First-principles data

## interstitially incorporated O<sub>2</sub> molecule in amorphous gallium-zinc oxide (Ga:Zn molar ratio of 2:1), charge 0, as a triplet O2 molecule, with O bonded to no metal, and O bonded to no metal
DFT (r2SCAN) results
remark: a learned potential made the glass
harmonic wavenumber of the highest localised defect vibration (host immobilised): 1593 cm-1
average Bader effective charge of the O in question: -0.04 e

## chlorine substituting for oxygen in amorphous gallium zinc oxide with Ga:Zn = 5:1, charge +1, as a chloride ion, with Cl bonded to Ga at 2.31 Å, Ga at 2.43 Å, Zn at 2.48 Å
DFT (r2SCAN) results
remark: a learned potential made the glass
harmonic wavenumber of the highest localised defect vibration (host immobilised): 317 cm-1
net Bader charge of that chlorine atom: -0.65 e